Formula & Case & Functional & Remark & Result \\
\hline
amorphous Ga-Zn oxide (Ga:Zn = 1:2) & O atom (of a hydroxyl; neighbours Zn at 2.00 Å (which has 4 O), Zn at 2.03 Å (3 O), Zn at 2.05 Å (4 O); H at 0.998 Å; 1.0 Å from the defect) at interstitial H (charge -1; as a hydroxyl; nearest metals Zn at 2.4 Å, Zn at 2.4 Å, Zn at 2.4 Å, Zn at 2.7 Å and Ga at 2.9 Å) & r²SCAN & such values missed their lab check; a learned potential made the glass; it may ionize in a larger cell; metals trap two of the electrons, and in HSE06 such forms are almost never as stable as charge +1; includes a lasting rearrangement of the glass & ¹⁷O C_Q -4.65 MHz; asymmetry parameter η of the electric field gradient tensor 0.63 \\
amorphous mixed oxide of indium, gallium and zinc in the atomic proportions 1:3:2 & O atom (bonded to 1 In, 2 Ga and 1 Zn; 2.70 Å from the defect) at an O vacancy holding two H (charge 0; as two H on metals; the missing O was bonded to 1 Ga and 3 Zn; nearest metals Zn at 1.7 Å, Zn at 2.0 Å, Ga at 2.3 Å, Zn at 2.9 Å and Ga at 3.2 Å) & LAK on r2SCAN geometries & such values missed their lab check; a learned potential made the glass & ¹⁷O C_Q 2.61 MHz \\
amorphous mixed oxide of indium, gallium and zinc in the atomic proportions 2:3:1 & O atom (bonded to 1 In, 2 Ga and 1 Zn at 1.94 to 2.24 Å), quenched, defect-free, sample ID 5 & HSE06 on r2SCAN geometries & such values missed their lab check; a learned potential made the glass & ¹⁷O C_Q -1.05 MHz \\
amorphous oxide of In and Ga in the atomic ratio 1:2 & O atom (bonded to 3 In and 1 Ga; 3.16 Å from the defect) at an O vacancy holding one H (charge +1; as H on metal; the missing O was bonded to 2 Ga; nearest metals Ga at 1.8 Å, Ga at 2.0 Å, Ga at 2.7 Å, In at 3.3 Å and In at 3.6 Å) & r²SCAN & such values missed their lab check; a learned potential made the glass & ¹⁷O C_Q 1.42 MHz; asymmetry parameter η of the electric field gradient tensor 0.81 \\
amorphous mixed oxide of indium, gallium and zinc in the atomic proportions 1:1:4 & O atom (bonded to 1 In and 3 Zn; 3.77 Å from the defect) at an O vacancy holding one H (charge +1; as H on metal; the missing O was bonded to 2 In and 2 Zn; nearest metals In at 1.9 Å, Zn at 2.0 Å, Zn at 2.2 Å, In at 3.0 Å and Ga at 3.0 Å) & HSE06 on r2SCAN geometries & such values missed their lab check; a learned potential made the glass & ¹⁷O C_Q 2.77 MHz \\
amorphous mixed oxide of indium, gallium and zinc in the atomic proportions 1:2:1 & O atom (bonded to 2 In and 1 Zn; to 3 In and 1 Zn without the defect; 3.76 Å from the defect) at interstitial H (charge -1; as a hydroxyl; nearest metals In at 2.6 Å, In at 2.6 Å, Ga at 2.7 Å, Ga at 2.8 Å and Ga at 3.0 Å) & HSE06 on r2SCAN geometries & such values missed their lab check; a learned potential made the glass; metals trap two of the electrons, and in HSE06 such forms are almost never as stable as charge +1; includes a lasting rearrangement of the glass & ¹⁷O C_Q 5.72 MHz \\
amorphous In-Zn oxide (In:Zn = 2:1) & O atom (bonded to 3 In; 3.38 Å from the defect) at an O vacancy (charge 0; the missing O was bonded to 4 In; nearest metals In at 1.4 Å, In at 2.0 Å, In at 2.4 Å, In at 2.8 Å and Zn at 3.7 Å) & LAK on r2SCAN geometries & such values missed their lab check; a learned potential made the glass & ¹⁷O C_Q 4.55 MHz \\
amorphous In-Ga-Zn oxide (In:Ga:Zn = 4:1:1) & O atom (bonded to 3 In and 1 Zn; 3.18 Å from the defect) at an O vacancy holding one H (charge +1; as H on metal; the missing O was bonded to 2 In and 1 Ga; nearest metals Ga at 1.7 Å, In at 2.4 Å, In at 2.6 Å, In at 3.3 Å and In at 3.6 Å) & LAK on r2SCAN geometries & such values missed their lab check; a learned potential made the glass; the sign means little, as η is near 1 & ¹⁷O C_Q 2.65 MHz \\
amorphous mixed oxide of indium, gallium and zinc in the atomic proportions 1:4:1 & O atom (bonded to 2 Ga and 1 Zn; to 3 Ga without the defect; 1.68 Å from the defect) at an O vacancy holding one H (charge -1; as H on metal; the missing O was bonded to 2 Ga; nearest metals Ga at 1.9 Å, Ga at 2.3 Å, Zn at 2.6 Å, Ga at 2.9 Å and Zn at 3.0 Å) & r²SCAN & such values missed their lab check; a learned potential made the glass; metals trap two of the electrons, and in HSE06 such forms are almost never as stable as charge +1 & ¹⁷O C_Q 4.84 MHz; asymmetry parameter η of the electric field gradient tensor 0.16 \\
amorphous oxide of Ga and Zn in the atomic ratio 1:1 & O atom (bonded to 4 Zn; 3.75 Å from the defect) at an O vacancy (charge +2; the missing O was bonded to 1 Ga and 3 Zn; nearest metals Ga at 2.1 Å, Zn at 2.2 Å, Zn at 2.3 Å, Zn at 2.4 Å and Zn at 3.7 Å) & HSE06 on r2SCAN geometries & such values missed their lab check; a learned potential made the glass; the sign means little, as η is near 1 & ¹⁷O C_Q 2.33 MHz \\
amorphous oxide of In and Ga in the atomic ratio 1:5 & O atom (bonded to 3 Ga; 2.79 Å from the defect) at interstitial H (charge -1; as a hydroxyl; nearest metals Ga at 2.4 Å, Ga at 2.5 Å, In at 2.6 Å, Ga at 3.0 Å and Ga at 3.1 Å) & r²SCAN & such values missed their lab check; a learned potential made the glass; metals trap two of the electrons, and in HSE06 such forms are almost never as stable as charge +1 & ¹⁷O C_Q 6.09 MHz; asymmetry parameter η of the electric field gradient tensor 0.42 \\
reduced-density amorphous InGaZnO$_{4}$ (ρ = 5.24 g cm⁻³) & O atom (bonded to 2 In, 1 Ga and 1 Zn; 2.89 Å from the defect) at an O vacancy with one H 2.8 Å away (charge -1; as H on metal; the missing O was bonded to 2 Ga and 2 Zn; the metals nearest to the vacant site are Ga at 1.5 Å, Ga at 1.6 Å, Zn at 2.5 Å, Zn at 2.8 Å and Ga at 3.6 Å) & HSE06 on r2SCAN geometries & such values missed their lab check; a learned potential made the glass; metals trap two of the electrons, and in HSE06 such forms are almost never as stable as charge +1 & ¹⁷O C_Q -2.12 MHz \\
am-Ga$_{2}$O$_{3}$ & O atom (bonded to 3 Ga; 3.57 Å from the defect) at an O vacancy holding one H (charge -1; as H on metal; the missing O was bonded to 3 Ga; nearest metals Ga at 2.0 Å, Ga at 2.0 Å, Ga at 2.6 Å, Ga at 2.7 Å and Ga at 3.0 Å) & r²SCAN & such values missed their lab check; a learned potential made the glass; metals trap two of the electrons & ¹⁷O C_Q 5.23 MHz; asymmetry parameter η of the electric field gradient tensor 0.15 \\
amorphous mixed oxide of indium, gallium and zinc in the atomic proportions 3:1:1 & O atom (bonded to 2 In and 1 Zn; 3.88 Å from the defect) at an O vacancy (charge +2; the missing O was bonded to 3 In and 1 Zn; nearest metals In at 2.2 Å, In at 2.4 Å, Zn at 2.7 Å, In at 2.7 Å and Zn at 2.9 Å) & r²SCAN & such values missed their lab check; a learned potential made the glass & ¹⁷O C_Q 6.05 MHz; asymmetry parameter η of the electric field gradient tensor 0.08 \\
am-In$_{2}$O$_{3}$ & O atom (bonded to 4 In; 3.11 Å from the defect) at an O vacancy (charge 0; the missing O was bonded to 4 In; nearest metals In at 1.9 Å, In at 2.1 Å, In at 2.3 Å, In at 2.8 Å and In at 3.9 Å) & HSE06 on r2SCAN geometries & such values missed their lab check; a learned potential made the glass; the structure isn't a minimum in HSE06; it may ionize in a larger cell & ¹⁷O C_Q 3.51 MHz \\
amorphous oxide of Ga and Zn in the atomic ratio 2:1 & O atom (bonded to 1 Ga and 2 Zn at 1.79 to 2.00 Å), quenched, defect-free, sample ID 3 & HSE06 on r2SCAN geometries & such values missed their lab check; a learned potential made the glass; the sign means little, as η is near 1 & ¹⁷O C_Q -4.68 MHz \\
amorphous mixed oxide of indium, gallium and zinc in the atomic proportions 3:2:1 & O atom (bonded to 2 In and 1 Ga; 2.79 Å from the defect) at an O vacancy holding one H (charge +1; as H on metal; the missing O was bonded to 1 In and 2 Ga; nearest metals Ga at 1.7 Å, Ga at 2.1 Å, In at 2.5 Å, Ga at 3.0 Å and Zn at 3.6 Å) & HSE06 on r2SCAN geometries & such values missed their lab check; a learned potential made the glass & ¹⁷O C_Q 5.89 MHz \\
amorphous In-Ga-Zn oxide (In:Ga:Zn = 2:1:2) & O atom (bonded to 1 In, 1 Ga and 1 Zn; 3.54 Å from the defect) at interstitial H (charge +1; as a hydroxyl; nearest metals In at 2.5 Å, In at 2.5 Å, In at 2.7 Å, Zn at 3.0 Å and In at 3.3 Å) & r²SCAN & such values missed their lab check; a learned potential made the glass & ¹⁷O C_Q 4.33 MHz; asymmetry parameter η of the electric field gradient tensor 0.60 \\
amorphous oxide of In and Ga in the atomic ratio 1:1 & O atom (neighbours Ga at 1.88 Å (which has 4 O), In at 2.04 Å (4 O), In at 2.18 Å (5 O); 2.31 Å from the defect) at an O vacancy holding one H (charge +1; as H on metal; the missing O was bonded to 3 In and 1 Ga; nearest metals In at 2.0 Å, In at 2.1 Å, Ga at 2.4 Å, In at 2.6 Å and In at 3.8 Å) & HSE06 on r2SCAN geometries & such values missed their lab check; a learned potential made the glass & ¹⁷O C_Q 6.65 MHz; asymmetry parameter η of the electric field gradient tensor 0.11 \\
amorphous mixed oxide of indium, gallium and zinc in the atomic proportions 10:1:1 & O atom (bonded to 3 In and 1 Ga; 2.90 Å from the defect) at an O vacancy holding two H (charge 0; as two H on metals; the missing O was bonded to 2 Ga and 1 Zn; nearest metals Ga at 1.6 Å, Ga at 2.1 Å, Zn at 2.1 Å, Ga at 3.2 Å and In at 3.5 Å) & r²SCAN & such values missed their lab check; a learned potential made the glass; includes a lasting rearrangement of the glass & ¹⁷O C_Q -2.01 MHz; asymmetry parameter η of the electric field gradient tensor 0.38 \\
amorphous mixed oxide of indium, gallium and zinc in the atomic proportions 1:3:6 & O atom (bonded to 2 Ga and 2 Zn at 1.85 to 2.25 Å), quenched, defect-free, sample ID 8 & HSE06 on r2SCAN geometries & such values missed their lab check; a learned potential made the glass & ¹⁷O C_Q -2.55 MHz \\
amorphous In-Zn oxide (In:Zn = 1:5) & O atom (bonded to 1 In and 3 Zn; 2.77 Å from the defect) at interstitial H (charge -1; as H on metal; nearest metals Zn at 1.6 Å, Zn at 1.7 Å, Zn at 2.4 Å, Zn at 2.5 Å and In at 3.1 Å) & r²SCAN & such values missed their lab check; a learned potential made the glass; usually not the lowest form at this charge & ¹⁷O C_Q 3.37 MHz; asymmetry parameter η of the electric field gradient tensor 0.33 \\
amorphous Ga-Zn oxide (Ga:Zn = 5:1) & O atom (bonded to 3 Ga; to 2 Ga and 1 Zn without the defect; 2.55 Å from the defect) at interstitial H (charge -1; as H on metal; nearest metals Ga at 1.6 Å, Ga at 2.1 Å, Ga at 2.5 Å, Ga at 3.0 Å and Ga at 3.7 Å) & HSE06 on r2SCAN geometries & such values missed their lab check; a learned potential made the glass; usually not the lowest form at this charge; includes a lasting rearrangement of the glass & ¹⁷O C_Q 3.79 MHz \\
amorphous mixed oxide of indium, gallium and zinc in the atomic proportions 3:1:2 & O atom (bonded to 3 In and 1 Zn; 3.96 Å from the defect) at interstitial H (charge +1; as a hydroxyl; nearest metals Zn at 2.4 Å, In at 2.5 Å, Zn at 2.7 Å, In at 2.8 Å and Ga at 2.8 Å) & LAK on r2SCAN geometries & such values missed their lab check; a learned potential made the glass & ¹⁷O C_Q 1.91 MHz \\